Computed values

## amorphous SiO2 with a surface OH density of 4.1 nm⁻², band of the Si-O stretch of OH bonded to Si (mixed with the motion of the slab's own bonds; the lower in wavenumber of 2 such; one mode per cell) at the reacting site before the step O-H* + SiCl4 → O-SiCl3* + HCl, supercell cross-section 1.5 nm²
rev-vdW-DF2 results
remark: not checked against measurements; one small patch, and a learned potential made the glass; less sure, as it couples to atoms that were held
out-of-plane IR intensity per cell: 1.5 km/mol

## H-terminated Si(001)-(2×1), band of the bend of SiH bonded to three Si (4 modes per cell) at the reacting site before the step BH3(g) + H* → BH2* + H2(g) (at a surface Si atom), supercell cross-section 2.4 nm²
r²SCAN+rVV10 results
remark: not checked against measurements; this method's intensities are noisy on Si and Ge, and weak ones by twofold or more
out-of-plane IR intensity per cell: 0.5 km/mol